Relaxed structures from a DFT study of randomly placed Ti atoms on Rh sites in Rh (Fm-3m); 12.0 per 100 lattice sites

They can include metastable forms, forms that only their symmetry keeps from distorting, and reference structures, such as a clean host or a free molecule. Many lattices were held, and may come from another functional. Learned potentials proposed many of the starting structures, and made any amorphous part.

A periodic cell (183 Rh and 25 Ti atoms), relaxed in PBEsol with the lattice free:
208
Lattice="3.7903 -9.4925 9.4674 3.78 -7.6014 -11.3642 13.2555 5.7003 0.0089" pbc="T T T"
Rh 5.653 -7.565 -9.478
Ti 7.647 -5.77 -9.47
Rh 11.342 -5.684 -9.463
Rh 9.506 -3.769 -9.486
Rh 13.194 -3.778 -9.457
Rh 16.984 -3.801 -9.477
Rh 15.083 -1.929 -9.507
Ti 5.67 -9.527 -7.782
Rh 9.435 -9.498 -7.561
Rh 3.784 -7.61 -7.581
Rh 11.35 -7.606 -7.587
Rh 5.687 -5.705 -7.593
Rh 9.487 -5.701 -7.584
Rh 13.242 -5.688 -7.563
Rh 17.065 -5.699 -7.556
Rh 7.576 -3.824 -7.578
Rh 13.22 -1.912 -7.593
Rh 15.134 0.042 -7.574
Rh 7.546 -7.653 -7.548
Ti 11.357 -3.895 -7.518
Rh 15.15 -3.811 -7.546
Rh 9.449 -11.401 -5.671
Rh 7.519 -9.529 -5.678
Rh 11.353 -9.474 -5.711
Ti 5.659 -7.666 -5.727
Rh 9.458 -7.61 -5.694
Rh 13.238 -7.586 -5.676
Rh 17.027 -7.576 -5.66
Rh 3.801 -5.718 -5.668
Rh 7.535 -5.711 -5.712
Rh 11.353 -5.721 -5.672
Rh 15.144 -5.727 -5.68
Ti 1.896 -3.814 -5.698
Rh 5.659 -3.826 -5.701
Rh 9.503 -3.787 -5.682
Rh 13.29 -3.82 -5.698
Rh 17.05 -3.798 -5.717
Rh 11.374 -1.917 -5.681
Rh 15.163 -1.861 -5.685
Rh 13.27 0.002 -5.703
Ti 5.68 -11.447 -5.613
Rh 7.569 -1.893 -5.642
Rh 9.48 -13.282 -3.759
Rh 7.585 -11.396 -3.78
Rh 11.356 -11.362 -3.815
Rh 15.149 -11.376 -3.803
Rh 5.653 -9.487 -3.789
Rh 9.462 -9.484 -3.791
Rh 13.251 -9.498 -3.793
Rh 17.025 -9.479 -3.779
Rh 3.811 -7.586 -3.782
Rh 7.58 -7.588 -3.838
Rh 11.359 -7.612 -3.752
Rh 15.131 -7.57 -3.807
Rh 18.929 -7.597 -3.778
Ti 5.689 -5.689 -3.796
Rh 9.444 -5.696 -3.8
Rh 13.251 -5.697 -3.776
Rh 17.041 -5.697 -3.79
Rh 3.827 -3.794 -3.785
Rh 7.52 -3.797 -3.772
Rh 11.354 -3.787 -3.795
Rh 5.684 -1.895 -3.777
Rh 13.264 -1.912 -3.815
Rh 7.596 0.002 -3.839
Rh 11.38 -0.025 -3.787
Rh 15.154 -0.002 -3.786
Rh 13.295 1.895 -3.793
Rh 15.149 -3.815 -3.748
Rh 9.443 -1.932 -3.721
Ti 15.162 -13.363 -1.972
Ti 9.513 -3.919 -1.953
Ti 7.484 -1.782 -1.951
Ti 9.583 0.132 -1.957
Rh 7.567 -17.081 -1.899
Rh 9.455 -15.143 -1.858
Rh 7.569 -13.259 -1.889
Rh 5.676 -11.384 -1.89
Rh 9.511 -11.374 -1.896
Rh 13.259 -11.376 -1.877
Rh 16.976 -11.399 -1.92
Ti 7.593 -9.493 -1.894
Rh 11.322 -9.488 -1.884
Ti 18.906 -9.515 -1.875
Rh 15.151 -9.448 -1.874
Rh 5.677 -7.588 -1.899
Rh 9.463 -7.615 -1.881
Rh 13.278 -7.61 -1.892
Rh 17.023 -7.58 -1.882
Rh 3.781 -5.677 -1.915
Rh 7.532 -5.723 -1.888
Rh 11.376 -5.684 -1.894
Ti 15.123 -5.694 -1.888
Rh 1.894 -3.817 -1.891
Rh 13.256 -3.824 -1.889
Rh 17.042 -3.785 -1.891
Rh 3.784 -1.925 -1.899
Rh 11.288 -1.889 -1.853
Rh 15.132 -1.947 -1.855
Rh 5.637 0.006 -1.878
Rh 13.282 0 -1.879
Rh 11.385 1.906 -1.893
Rh 13.276 3.817 -1.876
Rh 11.345 -13.328 -1.839
Ti 5.598 -3.806 -1.803
Rh 7.663 -3.737 -0.093
Rh 7.636 -0.072 -0.061
Rh 7.568 -15.203 -0.004
Ti 9.412 -13.196 0.021
Rh 7.569 -11.396 -0.007
Rh 11.392 -11.399 -0.004
Ti 15.145 -11.243 0.003
Rh 5.641 -9.48 0.005
Rh 9.435 -9.508 0.004
Rh 13.259 -9.476 0.034
Rh 17.062 -9.477 0.003
Ti 3.791 -7.583 0.028
Rh 7.553 -7.605 -0.003
Rh 11.347 -7.575 0.019
Rh 15.124 -7.589 0
Rh 18.965 -7.578 -0.001
Rh 5.686 -5.719 0.002
Rh 9.475 -5.694 0.017
Rh 13.257 -5.719 -0.004
Rh 17.034 -5.691 0.002
Rh 3.771 -3.816 0.013
Rh 11.371 -3.803 0.011
Rh 15.136 -3.802 0.035
Rh 1.906 -1.908 0.003
Rh 5.727 -1.943 -0.036
Rh 13.249 -1.906 0.005
Rh 15.147 -0.058 -0.007
Rh 3.781 0.004 0.019
Rh 11.379 -0.004 0.011
Rh 5.67 1.916 -0.029
Rh 9.481 1.867 0.042
Rh 13.254 1.928 0.017
Ti 11.329 3.811 0.022
Ti 9.551 -1.905 0.177
Rh 7.563 -13.303 1.913
Rh 5.688 -11.375 1.928
Rh 9.476 -11.4 1.869
Rh 13.243 -11.421 1.887
Rh 7.589 -9.491 1.881
Rh 11.384 -9.493 1.926
Rh 15.136 -9.498 1.949
Rh 5.648 -7.612 1.884
Rh 9.461 -7.606 1.926
Rh 13.268 -7.605 1.911
Rh 17.057 -7.583 1.888
Rh 3.783 -5.681 1.878
Rh 7.568 -5.687 1.897
Rh 11.333 -5.692 1.933
Rh 15.165 -5.703 1.886
Rh 1.874 -3.81 1.917
Rh 5.69 -3.794 1.875
Rh 9.471 -3.788 1.892
Rh 13.247 -3.81 1.919
Rh 17.031 -3.789 1.901
Rh 3.785 -1.893 1.906
Rh 7.591 -1.917 1.868
Rh 11.396 -1.889 1.904
Rh 15.157 -1.892 1.904
Rh 5.676 0.014 1.89
Rh 9.473 0.008 1.893
Rh 13.275 0.019 1.908
Rh 11.36 1.896 1.895
Rh 7.541 -11.395 3.776
Rh 5.663 -9.509 3.777
Ti 13.267 -9.52 3.783
Rh 9.474 -9.45 3.79
Rh 3.801 -7.582 3.788
Rh 7.576 -7.592 3.805
Rh 15.155 -7.573 3.817
Rh 11.348 -7.548 3.783
Rh 5.702 -5.704 3.769
Rh 13.252 -5.66 3.808
Rh 17.044 -5.702 3.808
Rh 3.765 -3.772 3.817
Rh 7.571 -3.808 3.768
Rh 11.38 -3.813 3.825
Rh 15.144 -3.766 3.788
Rh 9.462 -1.9 3.782
Rh 11.373 -0.05 3.805
Rh 15.154 0.016 3.807
Rh 9.487 -5.721 3.858
Rh 13.269 -1.903 3.852
Rh 5.661 -11.391 5.681
Rh 7.545 -9.498 5.688
Ti 9.348 -7.68 5.667
Rh 5.695 -7.615 5.677
Rh 13.251 -7.608 5.662
Rh 3.825 -5.683 5.672
Rh 7.578 -5.667 5.674
Ti 11.351 -5.69 5.744
Rh 15.174 -5.704 5.676
Rh 9.475 -3.807 5.679
Ti 17.04 -3.786 5.697
Ti 13.366 -3.698 5.707
Rh 11.347 -1.928 5.658
Rh 15.176 -1.865 5.703
Rh 9.463 -5.683 7.543
Rh 5.648 -9.475 7.587
Rh 3.798 -7.575 7.578
Rh 7.555 -7.564 7.591
Rh 11.335 -7.638 7.563
Rh 13.275 -5.719 7.573
Rh 15.178 -3.79 7.567

A periodic cell (183 Rh and 25 Ti atoms), relaxed in PBEsol with the lattice free:
208
Lattice="3.7964 -7.5861 -11.3707 -11.379 3.7955 -7.5787 7.5794 11.3696 -3.7882" pbc="T T T"
Rh -0.023 5.741 -20.89
Rh -1.906 3.806 -20.849
Rh -5.686 -1.919 -18.973
Rh -1.923 1.887 -18.967
Rh -3.791 3.796 -18.979
Rh -1.873 5.675 -18.952
Rh -0.005 7.584 -18.953
Rh -3.79 0.007 -18.946
Rh -0.009 3.786 -18.935
Rh 1.902 5.688 -18.945
Ti -0.122 1.904 -17.167
Rh -5.695 -3.788 -17.063
Rh -7.595 -1.942 -17.058
Rh -3.836 -1.89 -17.102
Rh -5.674 0.003 -17.063
Rh -1.895 -0.004 -17.056
Ti 3.785 5.667 -17.073
Rh -1.896 7.584 -17.08
Rh -3.772 1.894 -17.03
Rh 3.762 1.91 -17.041
Rh 1.798 3.678 -16.996
Rh -1.894 3.786 -17.036
Rh 5.657 3.847 -17.049
Rh -3.814 5.718 -17.044
Rh 0.018 5.663 -17.05
Rh 1.929 7.556 -17.03
Rh -0.007 9.483 -17.047
Rh 0.061 0.07 -15.251
Rh -1.922 -5.671 -15.18
Rh -3.775 -3.787 -15.151
Rh -5.683 -1.9 -15.16
Rh -1.9 -1.881 -15.159
Rh 1.89 -1.902 -15.173
Rh -7.564 0.004 -15.184
Rh 3.824 0.024 -15.16
Rh -1.892 1.911 -15.195
Rh 5.691 1.886 -15.191
Rh -3.79 3.795 -15.151
Rh 3.796 3.804 -15.159
Rh 7.596 3.792 -15.159
Rh -1.908 5.7 -15.157
Rh 1.898 5.683 -15.187
Rh 3.803 7.607 -15.16
Rh -1.892 9.47 -15.16
Rh 1.897 9.456 -15.153
Rh -0.014 -3.775 -15.129
Rh -3.787 -0.018 -15.147
Rh -5.692 1.902 -15.149
Ti -0.091 3.934 -15.085
Rh -5.669 5.671 -15.142
Rh 5.695 5.711 -15.144
Rh 0.034 7.544 -15.144
Rh -3.792 7.632 -15.146
Ti 1.992 1.91 -15.01
Rh -0.024 -5.695 -13.253
Rh -1.891 -3.791 -13.278
Rh 1.883 -3.8 -13.272
Rh -3.782 -1.907 -13.286
Ti 0.006 -1.876 -13.283
Ti 3.79 -1.897 -13.264
Rh -9.467 0.005 -13.263
Rh -5.695 -0.004 -13.278
Rh -1.889 -0.001 -13.271
Rh 1.911 -0.031 -13.276
Rh -7.586 1.901 -13.281
Rh -3.83 1.9 -13.264
Rh -0.003 1.885 -13.334
Rh 7.59 1.915 -13.265
Rh -5.695 3.795 -13.274
Rh -1.925 3.762 -13.254
Rh 1.906 3.828 -13.288
Rh 5.717 3.788 -13.254
Rh -3.81 5.723 -13.301
Rh 3.803 5.682 -13.297
Rh -5.696 7.61 -13.269
Rh -1.887 7.59 -13.267
Rh -3.794 9.497 -13.264
Rh -0.011 9.458 -13.28
Rh -1.919 11.388 -13.268
Rh 5.661 -0.041 -13.221
Rh 3.843 1.87 -13.248
Ti 9.414 3.786 -13.208
Rh -0.017 5.704 -13.21
Rh 7.57 5.715 -13.227
Ti 1.896 7.588 -13.226
Rh 5.683 7.586 -13.236
Rh 3.744 9.441 -13.243
Ti 1.966 1.886 -11.482
Rh -0.021 -3.76 -11.361
Rh 3.793 -3.802 -11.412
Rh -1.899 -1.887 -11.386
Rh 1.902 -1.909 -11.364
Rh 5.7 -1.916 -11.355
Rh -3.792 -0.011 -11.376
Rh 0 0.029 -11.395
Rh -9.474 1.902 -11.369
Rh -5.668 1.876 -11.36
Rh -1.923 1.889 -11.36
Rh 0.012 3.745 -11.4
Rh -7.565 3.808 -11.389
Rh -3.804 3.784 -11.354
Rh 3.803 3.804 -11.371
Rh 7.594 3.778 -11.372
Ti 5.614 5.629 -11.359
Rh -5.699 5.689 -11.379
Rh -1.911 5.692 -11.378
Rh 9.476 5.685 -11.366
Rh 3.785 7.594 -11.375
Rh -5.678 9.501 -11.365
Rh -1.905 9.497 -11.358
Rh 1.857 9.483 -11.387
Rh -3.831 11.389 -11.383
Rh 0.024 11.356 -11.359
Rh -1.893 13.236 -11.351
Rh 1.908 -5.691 -11.341
Rh -7.572 -0.026 -11.346
Rh 3.804 0 -11.346
Rh 5.712 1.899 -11.33
Rh 1.898 5.68 -11.297
Rh -3.798 7.568 -11.348
Rh -0.018 7.604 -11.31
Ti 7.657 7.657 -11.344
Ti -0.071 5.654 -9.555
Rh 1.9 -3.796 -9.478
Rh 0.002 -1.895 -9.459
Rh 3.831 -1.898 -9.465
Rh -5.676 0.016 -9.497
Rh -1.908 -0.014 -9.472
Rh 1.881 -0.004 -9.517
Rh 5.698 0 -9.462
Ti -0.09 1.823 -9.487
Rh -7.581 1.907 -9.483
Ti -3.768 1.882 -9.478
Rh 3.786 1.883 -9.454
Rh -9.46 3.77 -9.478
Rh -5.688 3.801 -9.485
Rh -1.872 3.79 -9.493
Rh 5.675 3.78 -9.459
Rh -7.575 5.684 -9.471
Rh -3.802 5.691 -9.497
Rh 7.578 5.674 -9.519
Rh -5.703 7.559 -9.467
Ti 1.983 7.64 -9.474
Rh -0.005 9.446 -9.483
Rh -3.81 9.506 -9.46
Rh 3.785 9.494 -9.469
Rh -1.882 11.385 -9.458
Rh -0.015 13.28 -9.458
Rh 1.866 3.742 -9.447
Rh 3.796 5.673 -9.44
Rh -1.92 7.588 -9.448
Rh 5.676 7.575 -9.45
Rh 1.891 11.393 -9.448
Ti -11.291 3.766 -7.652
Ti 7.689 7.524 -7.676
Rh -1.894 -1.895 -7.554
Rh 1.935 -1.906 -7.593
Rh -3.801 -0.008 -7.58
Rh 0.014 0.021 -7.605
Ti 3.807 -0.006 -7.581
Rh -5.687 1.865 -7.589
Rh -1.888 1.917 -7.612
Rh 1.891 1.899 -7.566
Ti -7.606 3.785 -7.571
Rh -3.803 3.778 -7.594
Rh 3.759 3.762 -7.588
Rh -1.907 5.646 -7.61
Rh -5.689 5.674 -7.563
Rh 1.836 5.662 -7.618
Rh 5.71 5.712 -7.566
Rh -3.782 7.595 -7.557
Rh 0.035 7.562 -7.619
Rh 1.912 9.483 -7.591
Ti 5.608 9.591 -7.635
Rh 3.764 11.393 -7.581
Rh 3.839 7.606 -7.542
Rh -1.917 9.445 -7.538
Rh -0.028 11.35 -7.547
Ti 0.008 3.796 -7.402
Ti -1.818 7.463 -5.76
Rh 7.535 9.387 -5.765
Rh 0.012 -1.905 -5.653
Rh -1.869 0.024 -5.706
Rh 1.898 -0.011 -5.671
Ti -3.807 1.909 -5.7
Rh -0.004 1.868 -5.682
Rh 3.82 1.895 -5.666
Rh -5.72 3.792 -5.703
Rh -1.92 3.817 -5.678
Rh -3.818 5.714 -5.669
Rh 0.051 5.687 -5.675
Rh 3.82 5.669 -5.694
Rh 1.909 7.577 -5.708
Rh 3.802 9.468 -5.66
Rh 5.669 11.372 -5.668
Rh 1.926 3.733 -5.634
Ti 5.615 7.54 -5.559
Rh -1.905 1.887 -3.794
Ti 1.896 1.887 -3.799
Rh -0.008 3.796 -3.807
Rh 3.812 3.802 -3.76
Rh 1.904 5.659 -3.78
Rh 3.756 7.572 -3.791
Rh 5.688 9.517 -3.779
Rh -0.031 -0.016 -3.744
Rh 0.014 1.899 -1.88
Rh 1.899 3.775 -1.897
Rh 3.763 5.681 -1.915

A periodic cell (183 Rh and 25 Ti atoms), relaxed in PBEsol with the lattice free:
208
Lattice="0.0104 7.5731 11.3669 -0.004 -11.3801 7.5915 15.1622 0.0101 0.0072" pbc="T T T"
Rh 3.81 -0.008 0.037
Rh 3.817 -1.89 1.88
Ti 7.531 -1.831 1.905
Ti 11.435 -1.813 1.887
Rh 15.143 -1.847 1.909
Rh 1.869 -0.006 1.897
Rh 5.746 -0.007 1.91
Rh 9.49 -0.009 1.898
Rh 13.233 0.006 1.913
Ti 0.047 -3.724 3.623
Rh 1.881 -5.66 3.792
Rh 9.476 -5.678 3.828
Rh 3.769 -3.807 3.773
Rh 7.613 -3.76 3.779
Rh 11.386 -3.764 3.79
Rh 1.88 -1.925 3.789
Rh 5.683 -1.895 3.812
Rh 9.475 -1.903 3.766
Rh 13.298 -1.905 3.837
Rh 0.008 -0.031 3.81
Rh 3.819 0.001 3.774
Rh 7.585 0.024 3.768
Rh 11.36 0.011 3.806
Rh 1.903 1.899 3.812
Rh 5.713 1.896 3.788
Rh 9.48 1.901 3.805
Rh 13.246 1.891 3.793
Rh 13.36 -3.859 5.599
Rh 1.832 -7.589 5.704
Rh 5.704 -7.563 5.699
Rh 9.487 -7.598 5.717
Rh 13.267 -7.562 5.699
Rh 3.771 -5.713 5.678
Rh 7.564 -5.695 5.717
Rh 11.404 -5.706 5.693
Ti 0.071 -5.646 5.735
Rh 1.878 -3.769 5.672
Rh 5.656 -3.795 5.691
Rh 9.481 -3.799 5.677
Rh 3.784 -1.881 5.713
Rh 7.599 -1.895 5.675
Rh 11.392 -1.877 5.682
Rh 1.918 -0.02 5.681
Rh 5.689 -0.004 5.701
Rh 9.494 0.01 5.695
Rh 13.258 0.023 5.696
Rh 3.803 1.934 5.697
Rh 7.588 1.886 5.719
Rh 11.35 1.911 5.726
Rh 15.157 1.879 5.678
Rh 1.889 3.753 5.696
Rh 5.709 3.79 5.695
Rh 9.486 3.801 5.701
Rh 13.271 3.787 5.702
Ti 15.142 -1.809 5.779
Rh 13.294 -5.701 7.54
Ti 7.579 -3.708 7.48
Ti 1.904 1.821 7.512
Rh 7.571 -11.366 7.597
Rh 1.909 -9.47 7.586
Rh 5.681 -9.48 7.585
Rh 9.472 -9.472 7.596
Rh 13.249 -9.491 7.607
Ti 15.091 -7.71 7.622
Rh 3.784 -7.576 7.566
Rh 7.576 -7.566 7.643
Rh 11.391 -7.568 7.615
Rh 1.878 -5.716 7.617
Rh 5.715 -5.684 7.621
Rh 9.44 -5.688 7.588
Rh 0.015 -3.824 7.578
Rh 3.826 -3.765 7.632
Rh 11.355 -3.78 7.593
Rh 1.914 -1.871 7.557
Rh 5.695 -1.903 7.556
Rh 9.473 -1.904 7.582
Rh 13.254 -1.926 7.583
Rh 3.791 0.034 7.582
Rh 7.599 -0.028 7.59
Ti 11.384 0.027 7.59
Rh 15.145 0.041 7.628
Rh 5.686 1.891 7.586
Rh 9.478 1.897 7.581
Rh 13.282 1.927 7.572
Rh 0.05 3.739 7.597
Rh 7.551 3.782 7.582
Rh 11.376 3.796 7.586
Ti 3.898 3.873 7.588
Rh 1.92 3.783 9.422
Rh 3.782 -9.486 9.497
Rh 7.547 -9.467 9.487
Rh 11.393 -9.478 9.503
Rh 0.052 -9.434 9.465
Ti 2.026 -7.655 9.512
Ti 5.595 -7.676 9.489
Rh 9.461 -7.592 9.489
Rh 13.275 -7.595 9.51
Rh 0.014 -5.757 9.475
Ti 7.664 -5.689 9.535
Ti 11.36 -5.702 9.482
Rh 3.797 -5.642 9.511
Rh 1.876 -3.814 9.461
Rh 5.744 -3.804 9.481
Rh 9.477 -3.796 9.467
Rh 13.263 -3.791 9.477
Rh 11.359 -1.955 9.521
Rh 0.01 -1.882 9.479
Ti 3.811 -1.925 9.493
Rh 7.555 -1.896 9.489
Rh 1.88 0.012 9.495
Rh 5.694 -0.005 9.47
Rh 9.475 -0.024 9.471
Rh 13.231 -0.015 9.463
Rh 3.772 1.895 9.452
Rh 7.592 1.892 9.473
Rh 11.382 1.878 9.461
Rh 5.689 3.774 9.471
Rh 9.473 3.787 9.495
Rh 13.272 3.781 9.474
Rh 0.04 5.672 9.456
Rh 3.797 5.704 9.464
Rh 7.58 5.682 9.485
Rh 11.364 5.697 9.476
Ti 15.089 1.91 9.582
Rh 11.377 0.003 11.336
Rh 1.94 1.923 11.34
Rh 9.458 1.892 11.345
Rh 3.828 3.795 11.313
Rh 0.001 -7.569 11.365
Rh 3.774 -7.57 11.422
Rh 7.59 -7.576 11.358
Rh 11.348 -7.569 11.36
Rh 5.682 -5.724 11.353
Rh 9.469 -5.682 11.387
Rh 13.279 -5.705 11.374
Rh 3.807 -3.783 11.383
Rh 7.57 -3.785 11.381
Rh 11.376 -3.82 11.444
Rh 15.159 -3.784 11.382
Rh 1.889 -1.931 11.392
Rh 5.704 -1.879 11.37
Ti 9.494 -1.897 11.381
Ti 13.243 -1.913 11.377
Rh 0.018 -0.045 11.372
Rh 3.798 -0.009 11.384
Rh 7.583 0 11.385
Rh 5.683 1.901 11.394
Rh 13.284 1.886 11.373
Rh 7.63 3.808 11.424
Rh 11.331 3.803 11.423
Rh 15.156 3.798 11.379
Rh 1.911 5.7 11.367
Rh 5.713 5.683 11.374
Rh 9.483 5.681 11.4
Rh 13.268 5.708 11.356
Rh 11.352 7.564 11.367
Ti 1.894 -5.605 11.487
Ti 1.825 0.006 13.192
Rh 15.158 1.904 13.243
Rh 1.933 3.757 13.248
Rh 13.265 3.79 13.244
Rh 0.009 -5.692 13.279
Rh 3.801 -5.702 13.311
Rh 7.558 -5.684 13.277
Rh 11.387 -5.683 13.299
Rh 1.912 -3.788 13.28
Rh 5.708 -3.787 13.273
Rh 9.476 -3.808 13.277
Rh 13.234 -3.806 13.263
Rh 3.78 -1.868 13.274
Rh 7.608 -1.884 13.29
Rh 11.362 -1.873 13.276
Rh 15.146 -1.937 13.304
Rh 5.656 -0.028 13.278
Rh 9.476 -0.005 13.261
Rh 13.29 -0.039 13.262
Rh 3.783 1.834 13.297
Rh 7.569 1.892 13.268
Rh 11.357 1.883 13.263
Ti 9.477 3.639 13.272
Rh 5.724 3.81 13.271
Ti 13.128 1.813 15.097
Rh 1.883 -5.713 15.155
Rh 5.728 -5.681 15.187
Rh 9.475 -5.703 15.186
Rh 13.228 -5.693 15.209
Rh 3.776 -3.787 15.179
Rh 7.627 -3.791 15.175
Ti 11.383 -3.799 15.19
Rh 15.136 -3.809 15.168
Rh 1.921 -1.858 15.171
Rh 5.669 -1.907 15.171
Rh 9.446 -1.932 15.165
Rh 13.289 -1.905 15.163
Ti 3.86 0.006 15.249
Rh 7.564 -0.002 15.163
Rh 11.348 -0.042 15.157
Rh 15.167 0.027 15.208
Rh 5.698 1.892 15.159
Rh 7.583 -1.902 17.045
Rh 11.366 -1.924 17.028
Rh 15.149 -1.905 17.042
Ti 1.905 -3.805 17.055
Rh 5.684 -3.813 17.056
Rh 9.488 -3.798 17.062
Rh 13.272 -3.797 17.074
Rh 3.826 -1.936 17.073
Rh 0.037 -3.771 18.932
